Computed values

crystal	symmetry	case	functional	remark	result
GaAl3PSb3	R3m	neutral Al vacancy (site 2 of 3), 32-atom cell	r²SCAN	-	DOS within ~0.4 eV of E_F 0.238 states/eV per atom
hexagonal Ba2SrAg6	P6/mmm	Pb_Ag center, 8.33% Pb	r²SCAN	-	lattice parameter a 8.378 angstrom; c 4.367 angstrom; average bond length at the dopant site (3 nearest neighbors) 2.856 angstrom; volumetric strain based on volume per atom 2.993 %
LuAuAl	P31m	Hf substituting for Lu, 1 in 9	vdW-DF2	-	DOS within ~0.4 eV of E_F 0.485 states/eV per atom
tetragonal Ir3PtAl4	P4/mmm	-	r2SCAN+SOC	doubtful: it includes the strain energy of another functional's geometry	formation enthalpy -0.99 eV atom⁻¹
monoclinic Cd4SSe3	C2/m	neutral v_Se center (site 1 of 2), 32-atom cell	GGA-PBEsol	doubtful: it relaxed to a cell whose proportions differ from the given one's by over 8%	DOS within ~0.4 eV of E_F 0.109 states/eV per atom
orthorhombic Ga4N2PSb	Pmm2	neutral Ga_Sb center, 32-atom cell	r²SCAN	-	DOS within ~0.4 eV of E_F 0.120 states/eV per atom
trigonal TiWCo8Al2	P3m1	neutral v_Co center (site 1 of 4), 36-atom cell	r²SCAN	-	DOS within ~0.4 eV of E_F 0.927 states/eV per atom; spin polarisation of the electronic states near the Fermi level -37.22 %; net spin magnetic moment per cell 38.8 μB; highest spin magnetic moment among all atomic sites 1.801 μB
trigonal Mn2NiO8	P-3	2D sheet, 2 layers	rVV10	-	highest spin magnetic moment among all atomic sites 1.297 μB
orthorhombic Mg2Zn3S4Se	Imm2	-	GGA-PBEsol	-	incompressibility 67 GPa
CuAl2PSe2	F222	-	BEEF-vdW	-	V/N 22.0 Å^3/atom
orthorhombic MnFe6CoB4	Cmm2	neutral Co_Fe center (next to 4 B, 1 Co, 7 Fe and 3 Mn), 36-atom cell	r²SCAN	-	DOS within ~0.4 eV of E_F 0.480 states/eV per atom; spin polarisation of the electronic states near the Fermi level -38.40 %; net spin magnetic moment per cell 53.92 μB; highest spin magnetic moment among all atomic sites 2.855 μB
2H-BaNiO3	-	Sc_Ni center, 1 in 6	HSE	-	calculated max. energy gap near E_F 2.955 eV; calculated gap between the highest occupied and lowest unoccupied levels 0.000 eV; net spin magnetic moment per cell 1 μB; highest spin magnetic moment among all atomic sites 0.124 μB